Calculated properties

CCHCO* → CHC* + CO* on Ru(101̄5) by optB88-vdW//rev-vdW-DF2 (remark: the same calculation in rev-vdW-DF2 missed its lab check) -> activation barrier from the adsorbed reactant 0.23 eV
NH₃(ads) → NH₂(ads) + H(ads) on Mo(110) at a (CH₃)₃CN precoverage of 1.7 nm⁻², A = 1.75 nm² by RPBE//rev-vdW-DF2 -> activation barrier from the adsorbed reactant 0.90 eV, reverse activation barrier from the separately adsorbed products 1.64 eV
AlHCl₂(ads) → AlHCl(ads) + Cl(ads) on the Rh(111) surface by RPBE//rev-vdW-DF2 -> activation barrier from the adsorbed reactant 0.24 eV, energy of the transition state relative to the gas-phase reactant -1.69 eV